Simulation summary

compound & case & method & remark & result \\
\hline
the gas-phase dissociative ionization e⁻ + C3H8 → iPr⁺ + H + 2 e⁻ & parent molecule: propane & PBE0-D3(BJ)//ωB97X-D3(BJ) & - & thermochemical threshold energy at 0 K 11.34 eV \\
substitutional N on the O site in amorphous In-Zn-O (In:Zn = 5:1) & O site originally coordinated by two Zn at 1.86 and 1.98 Å and one In at 2.04 Å & HSE06 hybrid DFT & a learned potential made the glass; not checked against measurements, and a related check on crystals missed; one site in one model & transition level above valence band (+1/-1) 1.92 eV \\
perovskite-type CaTiO₃ incorporating 1 Ga on the Ti sublattice and 1 H in the interstices per 8 formula units & lowest-energy configuration found, zero stress, space group P1 & r2SCAN+rVV10 & not checked against measurements & calculated band gap 2.83 eV \\
hydroxylated α-cristobalite SiO₂(101) (single silanols, 4.9 OH/nm²) & reaction O-AlMe2* + NH2 → O-AlMe(CH2)* + NH3 (hydrogen abstraction by a radical; following O-H* + AlMe3 → O-AlMe2* + CH4; the grafted Al is bonded to one O and one OH of the surface), slab area 1.63 nm² per cell & r2SCAN+rVV10 & - & highest occupied level of the slab (before the step, relative to vacuum) -6.67 eV; lowest unoccupied level of the slab (before the step, relative to vacuum) -1.56 eV; change in the cell's outward dipole (at the transition state, from the surface before the step) 0.29 e Å \\
bare Al(111) & C atom (in C6H18HfN3; bonded to 3 H and N; one of 6 alike) of the adsorbed product of the step Hf(NMe2)4 → Hf(NMe2)3* + NMe2*, coverage 0.91 per nm² & r2SCAN ΔSCF on r2SCAN+rVV10 geometries & not checked against measurements; the product may have lower forms; the hole is probably overscreened in this small cell; a charge-transfer final state, so the main line may lie higher & core-level C 1s binding-energy shift (relative to C bonded to 3 H and N in gaseous Hf(NMe2)4, after adding the adsorbate-free surface's work function) -0.68 eV; final-state (screening) part of the C 1s shift (relative to C bonded to 3 H and N in gaseous Hf(NMe2)4, after adding the adsorbate-free surface's work function) -1.48 eV \\
CH₃CO adsorbed on the Ru (101̄1) facet & - & rev-vdW-DF2 & this method missed its lab check & formation energy (against CH4(g), H2O(g) and H2(g)) 0.89 eV \\
[Sn(C₂H₃N₃)(OH)(H₂O)₂]⁺(aq) & distorted seesaw, singlet, ligand bound by 1 ring N, protonated at ring N; ligand, in any protonation state: 1,2,4-triazole & B3LYP-D4/C-PCM with no outer waters & - & highest harmonic wavenumber 3820 cm-1 \\
beta-Si₃N₄ & Si-site Mg, lowest-energy configuration for each charge state & HSE06 hybrid DFT & not checked against measurements & transition level above valence band (-1/-2) 1.40 eV; pressure coefficient of the transition level's height above the valence band (-1/-2) 1 meV/GPa; pressure coefficient of the transition level's depth below the conduction band (-1/-2) 13 meV/GPa \\
silicon (100) surface in the 2×1 reconstruction with one chlorine atom at each end of every dimer & etch step (*O)(*Si)(*SiCl)SiCl + HCl(g) → (*Si)(*SiCl)SiCl2···*OH (HCl adding across the Si-O back bond; O inserted in one of its back bonds), supercell cross-section 1.18 nm² & HSE06-D3(BJ)//r2SCAN+rVV10 with a ωB97M-V cluster correction & not checked against measurements & adsorption energy before reaction (negative if bound) -0.14 eV; reaction energy (from the separated reactants to the product) 1.14 eV \\
pristine (010) facet of Pnma NiSi (smallest lattice constant b) & C atom (bonded to 3 H and Pt; C-Pt 2.11 Å) of intact adsorbed Pt(MeCp)Me3, surface concentration Γ = 0.89 nm⁻² & r2SCAN on r2SCAN+rVV10 geometries & the thin slab distorts; the surface is metastable, as it has a lower form; partly dissociated, with a bond stretched by over 18%; at best metastable, as a reacted form is lower; a charge-transfer final state, so the main line may lie higher & Bader charge of C (with the core hole, counting its charge) -1.08 e; adsorbate's gain of Bader electrons with the core hole (which overstates the charge transfer) 0.88 \\
the gas-phase dissociation B(O)H → BO + H & - & ωB97M-V//ωB97X-D3(BJ) & not checked against measurements & bond dissociation energy at 0 K 4.85 eV \\
the aqueous cleavage of the Si-O bond of SiF3-OSO2OH (a cluster model of SiO2 in sulfuric acid) by HF & 3 further explicit waters, etchant at 1 mol/L, associative path & r2SCAN-D4/SMD//B3LYP-D4 & this method missed its lab check & Gibbs energy of the reactant complex relative to the separated reactants (25 °C) -44.9 kJ/mol; Gibbs energy of the first transition state relative to the separated reactants (Si-F forms and 2 H transfers, 25 °C) -27.5 kJ/mol; Gibbs energy of the intermediate relative to the separated reactants (adduct, 25 °C) -60.4 kJ/mol; Gibbs energy of the product complex relative to the separated reactants (25 °C) -59.1 kJ/mol \\
clean tungsten (110) surface & bis(cyclopentadienyl)dimethylhafnium adsorbed on a full inhibitor layer of ethanol (bound by EtOH → C2H5O* + ½ H2; 6.7 per nm²), simulation cell cross-section 1.48 nm² & transition-state theory on optB88-vdW//r2SCAN+rVV10 & not checked against measurements; with estimated vibrations & Arrhenius activation energy of molecular desorption (250 °C) 0.66 eV; log10 of the rate constant of molecular desorption in s⁻¹ (150 °C) 9.9; log10 of the rate constant of molecular desorption in s⁻¹ (250 °C) 11.4; log10 of the rate constant of molecular desorption in s⁻¹ (350 °C) 12.4 \\
baddeleyite-type HfO₂ & Hf-site Tc, net magnetization 1 μB (q = +2), 2 μB (q = +1) & HISS + one-dimensional multiphonon theory with HSE06 coupling & the host also self-traps holes; such values missed their lab check badly, and real capture can be far faster & direct multiphonon capture cross-section at 300 K (hole capture at charge +1) 1.2e-18 cm² \\
aqueous cleavage of the B-O bond of B(OH)2-OSi(OH)3 (a cluster model of borosilicate glass) by water (helped by acetic acid) & microsolvated by 3 extra waters, 1 mol/L etchant, associative route, not the most favorable path found & r2SCAN-D4/SMD//B3LYP-D4 & this method missed its lab check & Gibbs energy barrier at 25 °C (largest rise from the reactants or any minimum reached first) 39.8 kJ/mol \\
monoclinic HfO2(010) between W(110) electrodes with 5.6 more O per nm² & W vacancy (in the electrode's outer plane; nearest its centre are O at 2.0 Å, W at 2.6 Å and W at 2.6 Å) in a stack & PBEsol on r2SCAN geometries & atoms' shifts narrowly missed their lab check; one small model of the interface & initial-state O 1s binding-energy shift caused by the defect (one atom 2.0 Å from the defect's centre) -0.80 eV; initial-state W 4f binding-energy shift caused by the defect (mean over 2 atoms 2.6 Å from the defect's centre) 0.07 eV; initial-state W 4f binding-energy shift caused by the defect (one atom 2.7 Å from the defect's centre, the lower in value of 2 sorts there) 0.02 eV; initial-state W 4f binding-energy shift caused by the defect (one atom 2.7 Å from the defect's centre, the higher in value of 2 sorts there) 0.46 eV; initial-state O 1s binding-energy shift caused by the defect (one atom 2.8 Å from the defect's centre) 0.94 eV; initial-state W 4f binding-energy shift caused by the defect (one atom 2.8 Å from the defect's centre) 0.00 eV \\